At the HSE06 level, stannite-type SnCdCu2Te4 ((110) in-plane biaxial strain of +2.4%) shows a calculated bandgap energy of 0.4 eV.